Relaxed structures from a DFT study of Cd on Al's site at the Al core of the 30° Shockley partial in AlSb (F-43m)

They can include metastable forms and reference structures, such as a clean host or a free molecule. Learned potentials proposed many of the starting structures, and made any amorphous part.

The defect in the dipole's cell (Al287CdSb288, charge -1), relaxed in r2SCAN:
576
Lattice="23.3494 -21.4254 1.0394 22.1577 21.4254 -0.9375 0 0 17.4789" pbc="T T T"
Sb 13.612 10.253 -0.4
Al 16.157 11.131 -0.262
Al 31.288 11.157 -0.337
Sb 18.731 6.685 -0.211
Sb 26.312 6.667 -0.176
Al 28.835 7.543 -0.223
Al 21.263 7.563 -0.174
Sb 21.231 10.237 -0.189
Sb 28.791 10.221 -0.24
Al 23.758 11.12 -0.183
Sb 16.185 13.811 -0.235
Al 18.724 14.698 -0.156
Al 26.275 14.687 -0.179
Al 18.799 4.013 -0.139
Al 26.371 3.992 -0.118
Sb 23.756 13.797 -0.146
Sb 18.792 17.374 -0.064
Sb 26.299 17.364 -0.097
Al 23.996 0.433 0.04
Al 16.572 0.458 0.047
Al 21.33 18.283 -0.037
Sb 14.117 -0.486 0.135
Al 14.14 -3.169 0.298
Al 29.272 -3.111 0.257
Sb 31.912 -7.557 0.422
Sb 34.468 -3.906 0.419
Al 11.683 -6.867 0.499
Al 34.445 -6.606 0.524
Sb 11.71 -4.236 0.506
Sb 9.129 -7.615 0.636
Al 6.642 -3.147 0.771
Al 37.038 -3.07 0.906
Sb 6.698 -0.454 0.931
Al 4.249 0.488 1.044
Sb 44.903 -0.462 1.164
Al 42.402 0.447 1.23
Sb 4.611 3.145 1.319
Sb 37.198 -0.422 1.359
Al 7.177 4.016 1.394
Sb 7.238 6.695 1.495
Al 37.588 4.061 1.587
Sb 35.125 3.222 1.727
Sb 37.615 6.731 1.661
Al 9.789 7.553 1.702
Sb 12.44 3.076 1.826
Al 32.594 7.639 1.815
Sb 32.557 10.301 1.815
Al 12.344 11.176 1.761
Sb 14.912 6.685 1.868
Sb 30.107 6.664 1.947
Sb 17.431 10.246 1.936
Sb 10.436 -0.668 1.996
Al 14.968 4.008 1.953
Al 30.15 3.978 2.035
Sb 22.528 6.671 2.019
Al 17.45 7.569 1.961
Al 25.053 7.552 2.011
Sb 25.016 10.227 1.997
Al 19.966 11.129 1.994
Al 27.537 11.109 1.954
Sb 19.979 13.806 2.032
Sb 27.522 13.783 1.987
Al 22.508 14.697 2.05
Sb 32.741 -0.442 2.135
Sb 20.072 3.115 2.069
Sb 27.633 3.107 2.062
Al 22.596 3.997 2.083
Sb 22.56 17.374 2.141
Al 25.083 18.281 2.116
Sb 25.295 -0.461 2.219
Al 20.236 0.447 2.244
Al 27.807 0.436 2.185
Sb 17.729 -0.448 2.292
Al 12.82 0.449 2.252
Sb 20.402 -18.298 2.395
Al 22.918 -17.392 2.358
Sb 22.99 -14.716 2.441
Al 22.986 -6.69 2.448
Sb 22.924 -4.017 2.375
Al 17.876 -3.122 2.403
Al 25.446 -3.131 2.381
Al 17.96 -13.811 2.504
Al 25.516 -13.824 2.451
Sb 17.976 -11.137 2.533
Sb 25.544 -11.147 2.482
Al 20.489 -10.251 2.482
Al 28.076 -10.259 2.529
Sb 20.468 -7.577 2.465
Sb 28.07 -7.583 2.5
Al 15.418 -6.705 2.549
Sb 15.375 -4.029 2.498
Sb 30.565 -4.009 2.482
Al 33.092 -3.062 2.532
Al 30.604 -6.684 2.581
Al 10.398 -3.283 2.619
Al 35.066 0.736 2.612
Sb 33.166 -11.177 2.69
Al 12.932 -10.29 2.677
Sb 12.92 -7.624 2.709
Sb 35.716 -7.554 2.741
Al 7.872 -6.754 2.841
Sb 7.884 -4.089 2.905
Al 38.268 -6.705 2.981
Al 8.164 0.46 3.001
Sb 38.329 -4.032 3.068
Al 40.887 -3.142 3.168
Sb 3.083 -0.461 3.236
Al 0.589 0.458 3.299
Sb 41.152 -0.474 3.394
Al 38.65 0.398 3.496
Sb 8.502 3.086 3.562
Sb 38.789 3.098 3.749
Al 11.078 3.915 3.943
Sb 11.075 6.619 3.916
Al 36.358 7.633 3.861
Cd 33.878 4.196 4.006
Sb 33.833 6.929 3.999
Al 13.61 7.557 4.029
Sb 13.612 10.251 3.972
Al 31.313 11.138 4.037
Al 28.845 7.556 4.131
Sb 28.801 10.233 4.127
Al 16.154 11.136 4.111
Sb 16.175 13.818 4.142
Sb 16.254 3.114 4.178
Sb 31.346 3.058 4.199
Al 18.79 4.001 4.236
Sb 18.725 6.676 4.161
Sb 26.324 6.668 4.191
Al 21.258 7.559 4.197
Sb 21.233 10.235 4.18
Al 23.761 11.122 4.186
Sb 23.768 13.801 4.222
Al 18.715 14.7 4.22
Al 26.29 14.694 4.189
Al 31.475 0.404 4.333
Sb 23.869 3.108 4.277
Al 26.385 3.992 4.252
Sb 18.773 17.376 4.318
Sb 26.342 17.376 4.269
Al 21.308 18.281 4.339
Sb 21.534 -0.452 4.417
Sb 28.989 -0.493 4.414
Al 24.039 0.438 4.397
Al 16.406 0.45 4.445
Sb 24.169 -18.289 4.536
Al 19.13 -17.408 4.597
Al 26.702 -17.384 4.551
Sb 26.78 -14.708 4.64
Al 21.721 -13.829 4.633
Sb 24.249 -7.589 4.643
Sb 19.151 -4.013 4.585
Sb 26.715 -4.039 4.589
Al 21.66 -3.122 4.552
Al 29.238 -3.142 4.631
Sb 13.877 -0.468 4.562
Sb 19.206 -14.726 4.672
Al 29.319 -13.821 4.709
Sb 21.744 -11.151 4.665
Sb 29.358 -11.139 4.728
Al 24.266 -10.263 4.663
Al 16.727 -10.238 4.728
Sb 16.703 -7.571 4.718
Al 19.212 -6.684 4.652
Al 26.777 -6.708 4.671
Al 14.097 -3.139 4.673
Sb 14.232 -11.137 4.826
Al 31.899 -10.248 4.849
Sb 31.916 -7.555 4.791
Sb 34.484 -3.905 4.78
Al 11.624 -6.697 4.877
Al 34.451 -6.606 4.889
Sb 11.589 -3.997 4.891
Sb 9.127 -7.616 5.011
Al 6.708 -3.153 5.136
Sb 6.977 -0.47 5.241
Al 35.127 0.723 5.235
Al 37.073 -3.106 5.256
Al 4.447 0.456 5.374
Sb 44.822 -0.462 5.559
Al 42.322 0.449 5.635
Sb 37.439 -0.492 5.707
Sb 4.642 3.129 5.678
Al 7.196 4.007 5.743
Sb 7.249 6.689 5.851
Al 37.595 4.063 5.973
Sb 37.62 6.732 6.017
Al 9.795 7.553 6.064
Al 12.344 11.18 6.13
Sb 12.399 3.05 6.218
Sb 35.162 3.17 6.228
Sb 14.899 6.666 6.243
Al 32.586 7.651 6.2
Sb 32.555 10.309 6.232
Al 14.945 3.983 6.331
Al 30.124 3.986 6.338
Sb 30.098 6.672 6.308
Al 17.441 7.558 6.331
Sb 17.429 10.237 6.304
Al 27.536 11.104 6.322
Sb 20.078 3.115 6.437
Sb 22.53 6.67 6.387
Al 25.055 7.55 6.375
Sb 25.015 10.224 6.366
Al 19.965 11.123 6.362
Sb 19.983 13.8 6.397
Sb 27.517 13.777 6.363
Al 22.511 14.695 6.414
Sb 32.951 -0.394 6.458
Sb 27.616 3.105 6.458
Al 22.601 3.997 6.452
Sb 22.569 17.373 6.498
Al 25.092 18.286 6.47
Sb 17.758 -0.454 6.594
Sb 25.261 -0.466 6.615
Al 20.259 0.446 6.577
Al 27.762 0.432 6.584
Al 22.908 -17.391 6.73
Sb 20.388 -18.297 6.766
Sb 22.985 -14.714 6.811
Al 25.51 -13.816 6.823
Sb 20.464 -7.578 6.842
Al 22.983 -6.693 6.823
Sb 15.378 -4.036 6.84
Sb 22.919 -4.02 6.753
Sb 30.585 -3.992 6.844
Al 17.878 -3.126 6.758
Al 25.439 -3.135 6.755
Al 12.664 0.431 6.805
Al 17.964 -13.812 6.872
Sb 17.976 -11.137 6.906
Sb 25.545 -11.139 6.852
Al 20.489 -10.252 6.857
Al 28.078 -10.252 6.903
Sb 28.078 -7.574 6.87
Al 15.423 -6.71 6.904
Al 30.614 -6.671 6.949
Al 33.117 -3.034 6.884
Al 12.931 -10.293 7.006
Sb 12.922 -7.629 7.005
Sb 33.168 -11.177 7.057
Sb 35.711 -7.551 7.113
Al 7.867 -6.765 7.22
Al 10.373 -3.278 7.194
Sb 7.862 -4.103 7.311
Al 38.26 -6.696 7.364
Sb 38.308 -4.018 7.469
Sb 3.128 -0.454 7.528
Al 40.866 -3.131 7.551
Al 0.629 0.459 7.613
Al 8.004 0.489 7.556
Sb 10.37 -0.661 7.81
Sb 41.06 -0.456 7.818
Al 38.551 0.48 7.951
Sb 8.465 3.117 7.952
Sb 38.818 3.151 8.138
Al 36.355 7.605 8.218
Al 11.056 3.931 8.325
Sb 11.066 6.63 8.289
Sb 33.849 6.715 8.344
Sb 13.612 10.253 8.34
Al 33.883 4.033 8.354
Al 13.605 7.56 8.399
Al 31.288 11.157 8.417
Sb 16.274 3.115 8.545
Sb 31.391 3.134 8.532
Sb 18.731 6.684 8.529
Al 28.834 7.545 8.495
Sb 28.79 10.223 8.5
Al 16.157 11.132 8.478
Sb 16.185 13.812 8.507
Al 31.609 0.474 8.605
Al 18.799 4.012 8.602
Al 26.368 3.992 8.633
Sb 26.312 6.666 8.565
Al 21.263 7.562 8.565
Sb 21.232 10.236 8.55
Al 23.759 11.12 8.555
Sb 23.757 13.797 8.593
Al 18.724 14.699 8.583
Al 26.275 14.686 8.56
Sb 26.3 17.363 8.642
Sb 29.097 -0.45 8.745
Sb 23.855 3.103 8.657
Sb 18.793 17.375 8.674
Al 21.331 18.283 8.701
Sb 21.483 -0.455 8.801
Al 23.995 0.432 8.783
Al 16.572 0.458 8.787
Sb 24.18 -18.29 8.895
Al 26.714 -17.386 8.906
Al 21.642 -3.126 8.924
Sb 14.117 -0.486 8.876
Al 19.166 -17.396 8.983
Sb 19.214 -14.715 9.044
Sb 26.785 -14.71 9
Al 21.729 -13.821 9.006
Sb 21.754 -11.144 9.036
Al 24.276 -10.253 9.035
Sb 24.264 -7.577 9.013
Al 19.19 -6.692 9.024
Al 26.792 -6.689 9.039
Sb 19.128 -4.017 8.958
Sb 26.739 -4.014 8.956
Al 14.14 -3.169 9.039
Al 29.269 -3.114 8.992
Al 29.326 -13.831 9.071
Sb 29.36 -11.147 9.096
Al 16.701 -10.261 9.097
Sb 16.676 -7.585 9.092
Sb 14.186 -11.145 9.193
Al 31.899 -10.251 9.217
Sb 31.911 -7.557 9.162
Al 11.683 -6.867 9.239
Sb 11.71 -4.236 9.248
Sb 34.462 -3.904 9.152
Al 34.444 -6.605 9.263
Sb 9.129 -7.615 9.388
Al 6.643 -3.148 9.511
Al 37.025 -3.058 9.646
Sb 6.699 -0.454 9.67
Al 4.251 0.488 9.782
Sb 44.906 -0.463 9.903
Al 42.405 0.448 9.967
Sb 37.195 -0.399 10.097
Sb 4.615 3.145 10.057
Al 7.18 4.016 10.132
Sb 7.239 6.696 10.234
Al 37.582 4.073 10.347
Sb 37.616 6.737 10.39
Al 9.79 7.554 10.441
Al 32.592 7.612 10.533
Al 12.345 11.178 10.5
Sb 12.439 3.076 10.565
Sb 35.071 3.264 10.566
Sb 14.911 6.685 10.607
Sb 32.564 10.278 10.569
Sb 10.436 -0.668 10.736
Al 14.966 4.008 10.691
Al 30.165 3.995 10.743
Sb 30.096 6.675 10.678
Al 17.449 7.569 10.7
Al 25.051 7.554 10.749
Sb 17.432 10.245 10.675
Sb 25.013 10.228 10.738
Al 19.966 11.129 10.732
Al 27.533 11.11 10.692
Sb 27.52 13.784 10.728
Sb 20.068 3.113 10.812
Sb 27.652 3.108 10.813
Al 22.591 3.997 10.828
Sb 22.527 6.671 10.759
Sb 19.98 13.806 10.77
Al 22.508 14.697 10.788
Sb 32.739 -0.447 10.856
Al 27.815 0.436 10.922
Sb 22.562 17.373 10.88
Al 25.084 18.281 10.855
Sb 17.727 -0.451 11.033
Sb 25.302 -0.458 10.961
Al 12.82 0.449 10.992
Al 20.234 0.445 10.985
Sb 20.422 -18.299 11.139
Al 22.934 -17.39 11.1
Sb 22.927 -4.015 11.116
Al 17.874 -3.125 11.144
Al 25.45 -3.128 11.121
Sb 22.994 -14.714 11.18
Al 17.968 -13.811 11.242
Al 25.52 -13.821 11.191
Sb 25.547 -11.144 11.222
Al 20.489 -10.251 11.222
Sb 20.468 -7.577 11.205
Sb 28.072 -7.579 11.24
Al 22.988 -6.688 11.188
Sb 15.374 -4.034 11.238
Sb 30.565 -4.006 11.22
Sb 17.973 -11.138 11.27
Al 28.078 -10.256 11.27
Al 15.417 -6.711 11.289
Al 30.605 -6.681 11.321
Al 33.093 -3.067 11.27
Sb 33.167 -11.175 11.429
Al 12.933 -10.296 11.411
Sb 12.918 -7.63 11.449
Al 10.397 -3.282 11.359
Al 35.057 0.722 11.357
Sb 35.717 -7.551 11.48
Al 7.869 -6.748 11.585
Sb 7.882 -4.085 11.647
Al 38.267 -6.696 11.719
Al 8.163 0.462 11.74
Sb 38.325 -4.018 11.806
Al 40.888 -3.14 11.906
Sb 3.086 -0.461 11.975
Al 0.593 0.458 12.037
Sb 41.155 -0.472 12.133
Al 38.655 0.403 12.235
Sb 8.503 3.088 12.301
Sb 38.81 3.103 12.483
Al 36.366 7.602 12.599
Al 11.078 3.916 12.683
Al 33.872 4.187 12.745
Sb 11.075 6.62 12.656
Sb 33.823 6.826 12.736
Sb 13.613 10.252 12.711
Al 13.61 7.558 12.769
Al 16.154 11.138 12.848
Al 31.31 11.134 12.776
Sb 16.249 3.113 12.918
Sb 31.427 3.112 12.923
Sb 18.724 6.676 12.9
Sb 26.321 6.67 12.931
Al 21.256 7.56 12.936
Al 28.84 7.56 12.87
Sb 21.231 10.236 12.919
Sb 28.797 10.235 12.867
Al 23.758 11.124 12.926
Sb 16.175 13.82 12.877
Al 26.288 14.695 12.929
Sb 23.873 3.109 13.017
Al 18.784 4.001 12.975
Al 26.389 3.994 12.993
Sb 23.766 13.802 12.962
Al 18.716 14.7 12.958
Sb 26.341 17.377 13.009
Al 24.04 0.438 13.138
Al 31.528 0.417 13.072
Sb 18.774 17.376 13.055
Al 21.31 18.281 13.077
Sb 21.534 -0.454 13.157
Sb 29.023 -0.455 13.155
Al 16.404 0.449 13.184
Sb 24.182 -18.29 13.276
Al 19.152 -17.401 13.332
Al 26.711 -17.382 13.291
Sb 19.148 -4.02 13.324
Sb 26.731 -4.019 13.329
Al 21.658 -3.125 13.292
Sb 13.875 -0.47 13.302
Sb 19.214 -14.72 13.411
Sb 26.784 -14.706 13.379
Al 21.73 -13.824 13.372
Al 29.322 -13.819 13.448
Sb 21.749 -11.145 13.405
Al 24.272 -10.254 13.403
Sb 24.257 -7.579 13.382
Al 19.205 -6.694 13.392
Al 26.787 -6.693 13.411
Al 14.096 -3.142 13.412
Al 29.259 -3.116 13.371
Sb 29.361 -11.136 13.468
Al 16.715 -10.26 13.468
Sb 16.694 -7.589 13.458
Sb 31.918 -7.551 13.531
Sb 34.485 -3.901 13.52
Sb 14.211 -11.164 13.566
Al 31.901 -10.245 13.588
Al 11.623 -6.699 13.616
Al 34.453 -6.604 13.629
Sb 11.588 -4 13.631
Sb 9.127 -7.619 13.75
Al 6.705 -3.148 13.875
Al 37.07 -3.093 13.996
Sb 6.977 -0.466 13.98
Al 35.12 0.719 13.969
Al 4.447 0.458 14.114
Sb 44.826 -0.462 14.297
Al 42.327 0.449 14.374
Sb 4.644 3.131 14.42
Sb 37.438 -0.47 14.451
Al 7.198 4.008 14.483
Sb 7.25 6.69 14.591
Al 37.612 4.075 14.691
Sb 37.626 6.739 14.765
Al 9.796 7.554 14.803
Sb 35.12 3.237 14.853
Al 12.345 11.18 14.87
Sb 12.398 3.05 14.958
Sb 14.899 6.666 14.982
Al 32.586 7.625 14.96
Sb 17.428 10.238 15.042
Sb 32.562 10.287 14.956
Al 14.943 3.983 15.071
Al 30.156 4.002 15.099
Sb 22.53 6.671 15.125
Sb 30.091 6.68 15.053
Al 17.44 7.559 15.07
Al 25.054 7.552 15.116
Sb 25.012 10.226 15.105
Al 19.964 11.124 15.101
Al 27.533 11.104 15.065
Sb 19.982 13.801 15.136
Sb 27.515 13.777 15.102
Sb 32.966 -0.385 15.218
Sb 20.075 3.114 15.173
Sb 27.644 3.109 15.185
Al 22.596 3.998 15.188
Al 22.51 14.696 15.154
Sb 22.569 17.373 15.239
Al 25.091 18.287 15.21
Sb 17.757 -0.457 15.332
Al 20.257 0.445 15.315
Al 27.774 0.437 15.328
Sb 25.271 -0.46 15.353
Sb 20.403 -18.297 15.499
Al 22.92 -17.389 15.466
Sb 22.924 -4.017 15.492
Al 17.876 -3.129 15.497
Al 25.445 -3.129 15.495
Al 12.664 0.431 15.544
Sb 22.989 -14.712 15.55
Al 17.974 -13.808 15.612
Al 25.513 -13.812 15.562
Sb 17.975 -11.136 15.647
Sb 25.548 -11.136 15.591
Al 20.49 -10.25 15.596
Al 28.081 -10.247 15.641
Sb 20.466 -7.576 15.581
Sb 28.083 -7.568 15.609
Al 15.422 -6.715 15.644
Al 22.985 -6.69 15.562
Sb 15.376 -4.04 15.579
Sb 30.592 -3.982 15.586
Al 33.127 -3.033 15.632
Sb 12.921 -7.634 15.744
Al 30.619 -6.664 15.689
Sb 33.169 -11.176 15.797
Al 12.933 -10.298 15.752
Sb 35.713 -7.55 15.853
Al 10.372 -3.277 15.932
Al 7.864 -6.759 15.954
Sb 7.86 -4.099 16.048
Al 38.262 -6.696 16.099
Sb 38.311 -4.019 16.201
Al 40.87 -3.133 16.29
Sb 3.128 -0.453 16.268
Al 8.003 0.49 16.296
Al 0.629 0.459 16.354
Sb 10.369 -0.66 16.549
Sb 41.064 -0.458 16.555
Al 38.556 0.472 16.705
Sb 8.465 3.118 16.694
Sb 38.818 3.145 16.857
Sb 11.066 6.63 17.029
Al 36.357 7.604 16.974
Al 11.056 3.931 17.065
Al 33.887 4.034 17.076
Sb 33.85 6.716 17.103
Al 13.605 7.56 17.139
Sb 16.274 3.115 17.284
Sb 31.397 3.138 17.293
Al 31.614 0.478 17.368
Sb 23.857 3.104 17.384
Sb 21.484 -0.454 17.537
Sb 29.101 -0.446 17.491
Sb 24.178 -18.289 17.637
Al 26.712 -17.386 17.647
Al 19.164 -17.397 17.702
Sb 26.785 -14.71 17.739
Al 21.728 -13.822 17.745
Sb 19.129 -4.016 17.696
Sb 26.742 -4.013 17.696
Al 21.642 -3.125 17.662
Sb 19.213 -14.716 17.785
Al 29.326 -13.831 17.811
Sb 21.754 -11.144 17.775
Sb 29.36 -11.147 17.835
Al 16.702 -10.26 17.841
Al 24.276 -10.252 17.774
Sb 16.677 -7.585 17.832
Sb 24.265 -7.577 17.751
Al 19.19 -6.691 17.764
Al 26.793 -6.687 17.779
Sb 14.187 -11.145 17.938
Al 31.899 -10.251 17.956
